An In atom (bonded to 5 O; to 6 O without the defect; 3.90 Å from the defect) at an O vacancy holding one H (charge -1; as H on metal; the missing O was bonded to 1 In, 1 Ga and 1 Zn; nearest metals Ga at 1.8 Å, Zn at 1.9 Å, Zn at 2.5 Å, In at 2.7 Å and Ga at 3.6 Å) in amorphous In-Ga-Zn oxide (In:Ga:Zn = 2:1:2) was studied in r²SCAN (remark: not checked against measurements; a learned potential made the glass; it may ionize in a larger cell; metals trap two of the electrons, and in HSE06 such forms are almost never as stable as charge +1; without the cell's charged background, about 0.2 eV higher per unit of positive charge; with the core hole its sign may differ), where its In 1s XPS binding energy shift (initial-state approximation) referenced to the mean of all In sites in the defect-free film equals 0.45 eV and its In 1s binding energy shift in the initial-state approximation, relative to the same atom without the defect equals 0.15 eV.

Within r²SCAN, an In atom (bonded to 6 O; to 5 O without the defect; 2.41 Å from the defect) at an O vacancy (charge +2; the missing O was bonded to 1 In and 2 Ga; nearest metals Ga at 1.7 Å, In at 2.4 Å, Ga at 2.9 Å, Ga at 3.0 Å and In at 3.4 Å) in amorphous mixed oxide of indium, gallium and zinc in the atomic proportions 3:2:1 (remark: not checked against measurements; a learned potential made the glass; includes a lasting rearrangement of the glass; without the cell's charged background, about 0.2 eV higher per unit of positive charge; with the core hole its sign may differ) is found to have an In 1s XPS binding energy shift (initial-state approximation) referenced to the mean of all In sites in the defect-free film of 0.35 eV and an In 1s binding energy shift in the initial-state approximation, relative to the same atom without the defect of 0.17 eV.

An In atom (bonded to 5 O and 1 H; to 6 O without the defect; 2.02 Å from the defect) at an O vacancy holding one H (charge -1; as H on metal; the missing O was bonded to 4 In; nearest metals In at 1.9 Å, In at 2.2 Å, In at 2.4 Å, In at 2.4 Å and In at 3.4 Å) in glassy In₂O₃ was studied in r²SCAN (remark: not checked against measurements; a learned potential made the glass; it may ionize in a larger cell; metals trap two of the electrons, and in HSE06 such forms are almost never as stable as charge +1; includes a lasting rearrangement of the glass; without the cell's charged background, about 0.2 eV higher per unit of positive charge; with the core hole its sign may differ), where its In 1s XPS binding energy shift (initial-state approximation) referenced to the mean of all In sites in the defect-free film equals 0.01 eV and its In 1s binding energy shift in the initial-state approximation, relative to the same atom without the defect equals 0.25 eV.

Within r²SCAN, an In atom (bonded to 5 O; 3.78 Å from the defect) at an O vacancy holding one H (charge +1; as H on metal; the missing O was bonded to 4 In; nearest metals In at 2.0 Å, In at 2.4 Å, In at 2.5 Å, In at 2.7 Å and Zn at 3.1 Å) in indium zinc oxide (amorphous, 5 In per 1 Zn) (remark: not checked against measurements; a learned potential made the glass; without the cell's charged background, about 0.2 eV higher per unit of positive charge; with the core hole its sign may differ) is found to have an In 1s XPS binding energy shift (initial-state approximation) referenced to the mean of all In sites in the defect-free film of -0.09 eV and an In 1s binding energy shift in the initial-state approximation, relative to the same atom without the defect of 0.06 eV.

Within r²SCAN, an In atom (bonded to 6 O; 3.94 Å from the defect) at an O vacancy holding two H (charge +2; as one H on metal and a hydroxyl; the missing O was bonded to 1 Ga and 3 Zn; nearest metals Zn at 1.9 Å, Zn at 2.0 Å, Zn at 2.3 Å, Ga at 3.1 Å and Zn at 3.4 Å) in amorphous mixed oxide of indium, gallium and zinc in the atomic proportions 2:1:3 (remark: not checked against measurements; a learned potential made the glass; without the cell's charged background, about 0.2 eV higher per unit of positive charge; with the core hole its sign may differ) is found to have an In 1s XPS binding energy shift (initial-state approximation) referenced to the mean of all In sites in the defect-free film of 0.39 eV and an In 1s binding energy shift in the initial-state approximation, relative to the same atom without the defect of 0.21 eV.

Within r²SCAN, an In atom (bonded to 5 O; 3.54 Å from the defect) at interstitial H (charge -1; as a hydroxyl; nearest metals Ga at 2.4 Å, In at 2.4 Å, In at 2.5 Å, In at 2.7 Å and In at 3.5 Å) in indium gallium oxide (amorphous, 3 In per 1 Ga) (remark: not checked against measurements; a learned potential made the glass; metals trap two of the electrons, and in HSE06 such forms are almost never as stable as charge +1; includes a lasting rearrangement of the glass; without the cell's charged background, about 0.2 eV higher per unit of positive charge; with the core hole its sign may differ) is found to have an In 1s XPS binding energy shift (initial-state approximation) referenced to the mean of all In sites in the defect-free film of 0.04 eV and an In 1s binding energy shift in the initial-state approximation, relative to the same atom without the defect of 0.07 eV.

Within r²SCAN, an In atom (bonded to 5 O; 3.48 Å from the defect) at interstitial H (charge -1; as a hydroxyl; nearest metals Zn at 2.3 Å, Zn at 2.6 Å, In at 2.7 Å, In at 2.9 Å and In at 2.9 Å) in amorphous mixed oxide of indium, gallium and zinc in the atomic proportions 5:1:6 (remark: not checked against measurements; a learned potential made the glass; it may ionize in a larger cell; metals trap two of the electrons, and in HSE06 such forms are almost never as stable as charge +1; includes a lasting rearrangement of the glass; without the cell's charged background, about 0.2 eV higher per unit of positive charge; with the core hole its sign may differ) is found to have an In 1s XPS binding energy shift (initial-state approximation) referenced to the mean of all In sites in the defect-free film of 0.04 eV and an In 1s binding energy shift in the initial-state approximation, relative to the same atom without the defect of 0.08 eV.

An In atom (bonded to 5 O and 1 H; to 6 O without the defect; 1.90 Å from the defect) at an O vacancy with one H 3.8 Å away (charge -1; as H on metal; the missing O was bonded to 3 In and 1 Zn; the metals nearest to the vacant site are Zn at 1.8 Å, In at 1.8 Å, In at 2.2 Å, Zn at 2.9 Å and In at 3.2 Å) in indium zinc oxide (amorphous, 2 In per 1 Zn) was studied in r²SCAN (remark: not checked against measurements; a learned potential made the glass; it may ionize in a larger cell; metals trap two of the electrons, and in HSE06 such forms are almost never as stable as charge +1; without the cell's charged background, about 0.2 eV higher per unit of positive charge; with the core hole its sign may differ), where its In 1s XPS binding energy shift (initial-state approximation) referenced to the mean of all In sites in the defect-free film equals 0.35 eV and its In 1s binding energy shift in the initial-state approximation, relative to the same atom without the defect equals 0.29 eV.

Within r²SCAN, an In atom (bonded to 6 O; 3.89 Å from the defect) at interstitial H (charge -1; as a hydroxyl; nearest metals Ga at 2.7 Å, Zn at 2.7 Å, In at 2.8 Å, In at 3.0 Å and In at 3.2 Å) in amorphous mixed oxide of indium, gallium and zinc in the atomic proportions 10:1:1 (remark: not checked against measurements; a learned potential made the glass; it may ionize in a larger cell; metals trap two of the electrons, and in HSE06 such forms are almost never as stable as charge +1; includes a lasting rearrangement of the glass; without the cell's charged background, about 0.2 eV higher per unit of positive charge; with the core hole its sign may differ) is found to have an In 1s XPS binding energy shift (initial-state approximation) referenced to the mean of all In sites in the defect-free film of -0.34 eV and an In 1s binding energy shift in the initial-state approximation, relative to the same atom without the defect of -0.14 eV.

Within r²SCAN, an In atom (bonded to 4 O; 3.34 Å from the defect) at an O vacancy (charge +2; the missing O was bonded to 3 Ga; nearest metals Ga at 2.3 Å, Ga at 2.3 Å, Ga at 2.9 Å, Zn at 3.0 Å and Ga at 3.0 Å) in amorphous In-Ga-Zn oxide (In:Ga:Zn = 1:4:1) (remark: not checked against measurements; a learned potential made the glass; includes a lasting rearrangement of the glass; without the cell's charged background, about 0.2 eV higher per unit of positive charge; with the core hole its sign may differ) is found to have an In 1s XPS binding energy shift (initial-state approximation) referenced to the mean of all In sites in the defect-free film of 0.29 eV and an In 1s binding energy shift in the initial-state approximation, relative to the same atom without the defect of -0.12 eV.

Within r²SCAN, an In atom (with a share of the trapped electrons; neighbours O at 2.18, 2.22, 2.37, 2.38 and 2.52 Å; nearest metal Ga at 2.72 Å; 3.42 Å from the defect) at an O vacancy holding one H (charge -1; as H on metal; the missing O was bonded to 2 In and 1 Ga; nearest metals Ga at 1.9 Å, In at 2.1 Å, In at 2.3 Å, In at 3.2 Å and Ga at 3.3 Å) in indium gallium oxide (amorphous, 2 In per 1 Ga) (remark: not checked against measurements; a learned potential made the glass; metals trap two of the electrons, and in HSE06 such forms are almost never as stable as charge +1; without the cell's charged background, about 0.2 eV higher per unit of positive charge; with the core hole its sign may differ) is found to have an In 1s XPS binding energy shift (initial-state approximation) referenced to the mean of all In sites in the defect-free film of 0.34 eV and an In 1s binding energy shift in the initial-state approximation, relative to the same atom without the defect of 0.04 eV.

Within r²SCAN, an In atom (bonded to 6 O; 3.55 Å from the defect) at interstitial H (charge -1; as a hydroxyl; nearest metals Ga at 2.5 Å, In at 2.7 Å, Ga at 2.9 Å, In at 2.9 Å and Ga at 3.1 Å) in amorphous mixed oxide of indium, gallium and zinc in the atomic proportions 2:3:1 (remark: not checked against measurements; a learned potential made the glass; metals trap two of the electrons, and in HSE06 such forms are almost never as stable as charge +1; without the cell's charged background, about 0.2 eV higher per unit of positive charge; with the core hole its sign may differ) is found to have an In 1s XPS binding energy shift (initial-state approximation) referenced to the mean of all In sites in the defect-free film of 0.12 eV and an In 1s binding energy shift in the initial-state approximation, relative to the same atom without the defect of 0.14 eV.

Within r²SCAN, an In atom (bonded to 6 O; 3.64 Å from the defect) at an O vacancy holding one H (charge -1; as H on metal; the missing O was bonded to 3 In and 1 Zn; nearest metals In at 2.0 Å, In at 2.0 Å, Zn at 2.3 Å, In at 2.7 Å and Zn at 3.2 Å) in amorphous mixed oxide of indium, gallium and zinc in the atomic proportions 4:2:3 (remark: not checked against measurements; a learned potential made the glass; it may ionize in a larger cell; metals trap two of the electrons, and in HSE06 such forms are almost never as stable as charge +1; without the cell's charged background, about 0.2 eV higher per unit of positive charge; with the core hole its sign may differ) is found to have an In 1s XPS binding energy shift (initial-state approximation) referenced to the mean of all In sites in the defect-free film of 0.06 eV and an In 1s binding energy shift in the initial-state approximation, relative to the same atom without the defect of 0.03 eV.

Within r²SCAN, an In atom (bonded to 6 O; 2.62 Å from the defect) at interstitial H (charge -1; as a hydroxyl; nearest metals Zn at 2.6 Å, In at 2.6 Å, Ga at 2.6 Å, Zn at 2.6 Å and Ga at 2.7 Å) in amorphous In-Ga-Zn oxide (In:Ga:Zn = 5:1:3) (remark: not checked against measurements; a learned potential made the glass; it may ionize in a larger cell; metals trap two of the electrons, and in HSE06 such forms are almost never as stable as charge +1; includes a lasting rearrangement of the glass; without the cell's charged background, about 0.2 eV higher per unit of positive charge; with the core hole its sign may differ) is found to have an In 1s XPS binding energy shift (initial-state approximation) referenced to the mean of all In sites in the defect-free film of 0.10 eV and an In 1s binding energy shift in the initial-state approximation, relative to the same atom without the defect of -0.35 eV.

An In atom (bonded to 5 O; 3.67 Å from the defect) at an O vacancy with one H 4.1 Å away (charge +1; as H on metal; the missing O was bonded to 2 Ga and 1 Zn; the metals nearest to the vacant site are Zn at 2.0 Å, Ga at 2.5 Å, Ga at 3.3 Å, In at 3.6 Å and In at 3.7 Å) in amorphous InGaZnO4 of low density (4.75 g/cm³) was studied in r²SCAN (remark: not checked against measurements; a learned potential made the glass; includes a lasting rearrangement of the glass; without the cell's charged background, about 0.2 eV higher per unit of positive charge; with the core hole its sign may differ), where its In 1s XPS binding energy shift (initial-state approximation) referenced to the mean of all In sites in the defect-free film equals 0.04 eV and its In 1s binding energy shift in the initial-state approximation, relative to the same atom without the defect equals 0.24 eV.

Within r²SCAN, an In atom (bonded to 5 O; 3.24 Å from the defect) at interstitial H (charge -1; as H on metal; nearest metals Zn at 1.7 Å, In at 1.9 Å, In at 3.1 Å, Zn at 3.2 Å and In at 3.2 Å) in amorphous mixed oxide of indium, gallium and zinc in the atomic proportions 4:1:1 (remark: not checked against measurements; a learned potential made the glass; usually not the lowest form at this charge; without the cell's charged background, about 0.2 eV higher per unit of positive charge; with the core hole its sign may differ) is found to have an In 1s XPS binding energy shift (initial-state approximation) referenced to the mean of all In sites in the defect-free film of 0.09 eV and an In 1s binding energy shift in the initial-state approximation, relative to the same atom without the defect of 0.06 eV.

Within r²SCAN, an In atom (bonded to 5 O; 2.83 Å from the defect) at interstitial H (charge -1; as a hydroxyl; nearest metals In at 2.5 Å, In at 2.7 Å, In at 2.8 Å, In at 2.8 Å and In at 3.1 Å) in indium zinc oxide (amorphous, 1 In per 1 Zn) (remark: not checked against measurements; a learned potential made the glass; it may ionize in a larger cell; metals trap two of the electrons, and in HSE06 such forms are almost never as stable as charge +1; without the cell's charged background, about 0.2 eV higher per unit of positive charge; with the core hole its sign may differ) is found to have an In 1s XPS binding energy shift (initial-state approximation) referenced to the mean of all In sites in the defect-free film of -0.15 eV and an In 1s binding energy shift in the initial-state approximation, relative to the same atom without the defect of -0.01 eV.

Within r²SCAN, an In atom (bonded to 5 O; 3.12 Å from the defect) at an O vacancy holding one H (charge -1; as H on metal; the missing O was bonded to 2 In and 2 Zn; nearest metals In at 1.9 Å, Zn at 2.1 Å, Zn at 2.1 Å, In at 2.2 Å and Zn at 3.5 Å) in indium zinc oxide (amorphous, 1 In per 2 Zn) (remark: not checked against measurements; a learned potential made the glass; it may ionize in a larger cell; metals trap two of the electrons, and in HSE06 such forms are almost never as stable as charge +1; without the cell's charged background, about 0.2 eV higher per unit of positive charge; with the core hole its sign may differ) is found to have an In 1s XPS binding energy shift (initial-state approximation) referenced to the mean of all In sites in the defect-free film of 0.22 eV and an In 1s binding energy shift in the initial-state approximation, relative to the same atom without the defect of 0.07 eV.

An In atom (bonded to 5 O; 2.87 Å from the defect) at interstitial H (charge +1; as a hydroxyl; nearest metals Ga at 2.5 Å, In at 2.9 Å, In at 2.9 Å, Ga at 3.0 Å and Ga at 3.2 Å) in indium gallium oxide (amorphous, 1 In per 2 Ga) was studied in r²SCAN (remark: not checked against measurements; a learned potential made the glass; the structure isn't a minimum in HSE06; without the cell's charged background, about 0.2 eV higher per unit of positive charge; with the core hole its sign may differ), where its In 1s XPS binding energy shift (initial-state approximation) referenced to the mean of all In sites in the defect-free film equals -0.08 eV and its In 1s binding energy shift in the initial-state approximation, relative to the same atom without the defect equals 0.08 eV.

Within r²SCAN, an In atom (bonded to 5 O; 3.11 Å from the defect) at an O vacancy with one H 2.6 Å away (charge -1; as H on metal; the missing O was bonded to 3 In; the metals nearest to the vacant site are In at 1.7 Å, In at 1.8 Å, In at 2.3 Å, In at 3.1 Å and Ga at 3.4 Å) in amorphous mixed oxide of indium, gallium and zinc in the atomic proportions 2:1:1 (remark: not checked against measurements; a learned potential made the glass; it may ionize in a larger cell; metals trap two of the electrons, and in HSE06 such forms are almost never as stable as charge +1; without the cell's charged background, about 0.2 eV higher per unit of positive charge; with the core hole its sign may differ) is found to have an In 1s XPS binding energy shift (initial-state approximation) referenced to the mean of all In sites in the defect-free film of -0.31 eV and an In 1s binding energy shift in the initial-state approximation, relative to the same atom without the defect of 0.12 eV.

Within r²SCAN, an In atom (bonded to 5 O; 2.74 Å from the defect) at an O vacancy holding two H (charge +2; as one H on metal and a hydroxyl; the missing O was bonded to 1 In, 1 Ga and 2 Zn; nearest metals Ga at 1.9 Å, Zn at 2.0 Å, In at 2.6 Å, Ga at 3.3 Å and Zn at 3.5 Å) in amorphous mixed oxide of indium, gallium and zinc in the atomic proportions 1:1:4 (remark: not checked against measurements; a learned potential made the glass; the structure isn't a minimum in HSE06; without the cell's charged background, about 0.2 eV higher per unit of positive charge; with the core hole its sign may differ) is found to have an In 1s XPS binding energy shift (initial-state approximation) referenced to the mean of all In sites in the defect-free film of 0.60 eV and an In 1s binding energy shift in the initial-state approximation, relative to the same atom without the defect of 0.56 eV.